Computed values

InGaTe2 (R-3m), (11-20) surface, 4.2 Å film by MS2 => CBM depth below vacuum 4.78 eV
orthorhombic AgLiF2 (Pmn21, no. 31), (100) surface, thickness t = 9.4 Å by GGA-PBE => CBM depth below vacuum 4.80 eV
monoclinic Ge4SSeTe2 (P21/m, no. 11), 2D sheet, 2 layers thick by LDA => CBM depth below vacuum 4.08 eV
4H-germanium (P63/mmc, no. 194), (0001) surface, H-capped slab of thickness 13.1 Å by GGA-PBEsol => CBM depth below vacuum 4.12 eV
monoclinic Bi2TeSe2 (C2/m, no. 12), 2D sheet, 1 ML by HSE => CBM depth below vacuum 4.57 eV
SnPbS2, 2D sheet by GGA-PBE (remark: doubtful) => CBM depth below vacuum 2.65 eV
monoclinic Al4N3F3 (C2, no. 5), (100) surface, thickness t = 12.3 Å by HSE06@PBE => CBM depth below vacuum 2.86 eV
Cd5MgS5Se (P31m), (10-10) surface, 12.4 Å film by HSE06@PBE => CBM depth below vacuum 4.05 eV
GeTe (Ibam), sheet, 2 layers by rev-vdW-DF2 => CBM depth below vacuum 4.81 eV [lab value: GeTe (R3m): electron affinity = 4.2 eV (2e+20 carriers per cm³, from Al-Al2O3-GeTe junction, tunnelling)]
trigonal AlGaAsSb (P3m1, no. 156), (11-20) surface, thickness t = 6.3 Å by GGA-PBE => CBM depth below vacuum 4.59 eV
tetragonal AlGa2As2Sb (I-4m2, no. 119), (100) surface, thickness t = 6.3 Å by PBE+D3(BJ) => CBM depth below vacuum 4.72 eV
monoclinic Mo2WS6 (Cm, no. 8), 2D sheet, 2 layers thick by PBE+D3(BJ) (remark: doubtful) => CBM depth below vacuum 4.08 eV
InGaS2 (R3m), sheet, 2 layers by r2SCAN+D3(BJ) (remark: doubtful) => CBM depth below vacuum 4.08 eV
α-tin monoxide (P4/nmm, no. 129), 2D sheet, 2 layers thick by rev-vdW-DF2 => CBM depth below vacuum 3.55 eV [lab value: SnO (P4/nmm): electron affinity = 3.8 eV (printed film about 4 nm thick, UPS)]
cubic rubidium borohydride (F-43m, no. 216), (001) surface, thickness t = 17.4 Å by GGA-PBEsol => CBM depth below vacuum 0.76 eV
m-zirconia, (001) surface, thickness t = 8.0 Å by GGA-PBE (remark: doubtful: a label or description may not fit the structure that was computed) => CBM depth below vacuum 3.18 eV [lab value: ZrO2 (phase not stated): electron affinity = 2.5 eV]